Calculated properties

At the r2SCAN level, Au3Ni4In2 (C2/m) shows a N(E) within ~0.2 eV of EF of 0.496 states/eV per atom.

At the rev-vdW-DF2 level, TiSn2S2Te2Se2 (C2/m) (-3% equibiaxial strain in (100)) shows a N(E) within ~0.2 eV of EF of 0.410 states/eV per atom and an average in-plane stress (tensile positive) of -2.084 GPa.

According to HSE06, W2Ru (I4/mmm) has a N(E) within ~0.2 eV of EF of 0.756 states/eV per atom and a Fermi-surface average of vF of 5.827 10⁵ m/s.

According to HSE06, AlMo5 (Cmmm) (+1.5% biaxial strain parallel to (010), zero out-of-plane strain) has a N(E) within ~0.2 eV of EF of 0.678 states/eV per atom, an E_strained − E_unstrained of 11.64 meV per atom and an average in-plane stress (tensile positive) of 7.708 GPa.

At the PBEsol level, LaZn3Al (I4mm) (-0.8% uniaxial strain along [110]) shows a N(E) within ~0.2 eV of EF of 0.442 states/eV per atom, an E_strained − E_unstrained of 0.454 meV per atom and a tension-positive uniaxial stress of -0.837 GPa.

At the vdW-DF-cx level, RuOCl2 (Immm) shows a N(E) within ~0.2 eV of EF of 0.246 states/eV per atom and a Fermi-surface average of vF of 7.161 10⁵ m/s.

At the r2SCAN+D3(BJ)-ATM level, Nb3Ru4In (R-3m) (+1.5% biaxial strain parallel to (0001), zero out-of-plane strain) shows a N(E) within ~0.2 eV of EF of 1.076 states/eV per atom, an E_strained − E_unstrained of 11.44 meV per atom and an average in-plane stress (tensile positive) of 7.185 GPa.

At the r2SCAN+D3(BJ)-ATM level, Mg2CdY3Cu3 (Amm2) shows a N(E) within ~0.2 eV of EF of 0.745 states/eV per atom.

According to HSE06, Ir2Ni (P-3m1) (+0.75% equibiaxial strain in (11-20)) has a N(E) within ~0.2 eV of EF of 0.725 states/eV per atom, a Fermi-surface average of vF of 6.208 10⁵ m/s, an E_strained − E_unstrained of 3.202 meV per atom and an average in-plane stress (tensile positive) of 5.087 GPa.

At the r2SCAN level, CaPdF5 (Immm) shows a N(E) within ~0.2 eV of EF of 0.149 states/eV per atom.

According to PBEsol, EuSe2 (I4/mmm) (remark: doubtful) has a N(E) within ~0.2 eV of EF of 1.889 states/eV per atom.

According to OFR2, AlNb4Mo5 (P4/mmm) has a N(E) within ~0.2 eV of EF of 0.817 states/eV per atom.

At the r2SCAN-L level, Zr2SiC (P63/mmc) (+0.5% equibiaxial strain in (0001)) shows a N(E) within ~0.2 eV of EF of 0.397 states/eV per atom.

At the r2SCAN level, K2VCl5Br (I4mm) shows a N(E) within ~0.2 eV of EF of 0.511 states/eV per atom, a spin polarization P close to the Fermi level of 100 % and a largest local spin magnetic moment μ_spin of 1.106 Bohr magnetons.

At the HSE06 level, FeCo4Pt (P6/mmm) shows a N(E) within ~0.2 eV of EF of 0.385 states/eV per atom, a spin polarization P close to the Fermi level of -45.98 % and a largest local spin magnetic moment μ_spin of 3.292 Bohr magnetons.

According to r2SCAN+SOC, SnSi8C (R3m) has a N(E) within ~0.2 eV of EF of 0.105 states/eV per atom.

According to r2SCAN, NbW8 (I4/mmm) (+3% biaxial strain in the (001) plane) has a N(E) within ~0.2 eV of EF of 0.375 states/eV per atom, an E_strained − E_unstrained of 47.97 meV per atom and an average in-plane stress (tensile positive) of 15.48 GPa.

According to PBEsol, CuPt-ordered InAs0.5Sb0.5 (pressurized to 2 GPa) has a N(E) within ~0.2 eV of EF of 0.035 states/eV per atom.

At the optPBE-vdW level, Ba2Zn7Ge (P-4m2) shows a N(E) within ~0.2 eV of EF of 0.725 states/eV per atom.

At the LDA level, Ca8Pt (Fm-3m) (lattice fixed to that of Ca8Co) (remark: doubtful) shows a N(E) within ~0.2 eV of EF of 0.993 states/eV per atom.

According to LDA, LaGa2 (P6/mmm) (-2% [1-100] uniaxial strain) has a N(E) within ~0.2 eV of EF of 0.620 states/eV per atom, a Fermi-surface average of vF of 4.259 10⁵ m/s, an E_strained − E_unstrained of 4.497 meV per atom and a tension-positive uniaxial stress of -3.090 GPa.

At the optB88-vdW level, SrMgPt4Sn2 (R-3m) shows a N(E) within ~0.2 eV of EF of 0.353 states/eV per atom.

According to PBEsol, RuPtCuAl6 (P4mm) has a N(E) within ~0.2 eV of EF of 0.393 states/eV per atom.

At the PBEsol level, Sc3Ga (Pm-3m) shows a N(E) within ~0.2 eV of EF of 1.542 states/eV per atom, a Fermi-surface average of vF of 2.034 10⁵ m/s, an isotropic shear modulus μ (Hill approximation) of 40.96 GPa, a VRH-averaged elastic modulus E of 102.7 GPa, an elastic stiffness coefficient c11 of 112.8 GPa and an elastic stiffness coefficient c12 of 47.69 GPa.

At the LDA level, Ba4AsTe3 (Pm-3m) (lattice fixed to that of Ba4AsSe3) shows a N(E) within ~0.2 eV of EF of 0.546 states/eV per atom.

At the LAK level, Zn2Ga3AlIn2 (Immm) shows a N(E) within ~0.2 eV of EF of 0.317 states/eV per atom.

At the HSE12 level, PtPd2Cu6 (C2/m) shows a N(E) within ~0.2 eV of EF of 0.198 states/eV per atom.

According to r2SCAN-L, 6R-TaS2 (R3m) (-4.5% biaxial strain in the (0001) plane) has a N(E) within ~0.2 eV of EF of 0.548 states/eV per atom.

At the HSE06 level, Zr3Pd2PtIn3 (P-62m) shows a N(E) within ~0.2 eV of EF of 0.275 states/eV per atom.

According to mBEEF, Sr2Zn3Ga4Si (P-4m2) has a N(E) within ~0.2 eV of EF of 0.273 states/eV per atom.

According to LDA, Nb5Ir (Cmmm) (pressurized to 12 GPa) has a N(E) within ~0.2 eV of EF of 0.579 states/eV per atom.

At the r2SCAN level, ordered Cu3Si0.5Ge0.5 (Pmm2) (-3% axial strain along [100] at fixed cross-section) shows a N(E) within ~0.2 eV of EF of 0.258 states/eV per atom, an E_strained − E_unstrained of 9.531 meV per atom and a tension-positive uniaxial stress of -8.452 GPa.